Simulation summary

With r2SCAN+U with independent particles and r2SCAN+U's gap, at 589 nm, we obtain for CsBaCrF6 (P63mc) (gap: own, wavelength: 589, thickness: 500) a n at 589 nm of 1.63 and an optical anisotropy Δn (589 nm) of 0.012.